Calculated properties

[r2SCAN] Ba3In3Al (C2/m): electric field gradient Vzz at Al = 0.83 ×10²¹ V/m², Al-site field-gradient asymmetry parameter = 0.60, magnitude of e²qQ/h at the Al site = 2.95 MHz, highest Al NQR frequency = 0.834 MHz
[r2SCAN] Y3NiIr2In3 (P-62m): electric field gradient Vzz at In = -1.84 ×10²¹ V/m², In-site field-gradient asymmetry parameter = 0.51, magnitude of e²qQ/h at the In site = 34.4 MHz, highest In NQR frequency = 5.61 MHz
[r²SCAN+rVV10] Rb2PoS3 (P21/c): electric field gradient Vzz at Po = -49.9 ×10²¹ V/m², Po-site field-gradient asymmetry parameter = 0.06
[r2SCAN] AgMn(SeO4)2 (C2/m): electric field gradient Vzz at Se = -5.92 ×10²¹ V/m², Se-site field-gradient asymmetry parameter = 0.99
[r²SCAN+U] BaV(PO4)2 (C2/m): electric field gradient Vzz at Ba = -11.5 ×10²¹ V/m², Ba-site field-gradient asymmetry parameter = 0.13, magnitude of e²qQ/h at the Ba site = 65.7 MHz, highest Ba NQR frequency = 32.9 MHz, electric field gradient Vzz at V = 6.05 ×10²¹ V/m², V-site field-gradient asymmetry parameter = 1
[r2SCAN] La2Ir4GaSn3 (P-4m2): electric field gradient Vzz at La = 4.35 ×10²¹ V/m², La-site field-gradient asymmetry parameter = 0.12, magnitude of e²qQ/h at the La site = 21.6 MHz, highest La NQR frequency = 4.63 MHz, electric field gradient Vzz at Ga = -1.79 ×10²¹ V/m², Ga-site field-gradient asymmetry parameter = 0.00
[r²SCAN+U+rVV10] K2CrBr4 (P4/mmm): electric field gradient Vzz at K = 0.108 ×10²¹ V/m², K-site field-gradient asymmetry parameter = 0.54, magnitude of e²qQ/h at the K site = 0.157 MHz, highest K NQR frequency = 0.082 MHz, electric field gradient Vzz at Cr = 1.63 ×10²¹ V/m², Cr-site field-gradient asymmetry parameter = 0.00
[r2SCAN] ZrCoSn (Pnma): electric field gradient Vzz at Zr = -2.87 ×10²¹ V/m², Zr-site field-gradient asymmetry parameter = 0.95, magnitude of e²qQ/h at the Zr site = 12.2 MHz, highest Zr NQR frequency = 3.25 MHz, electric field gradient Vzz at Co = 2.66 ×10²¹ V/m², Co-site field-gradient asymmetry parameter = 0.72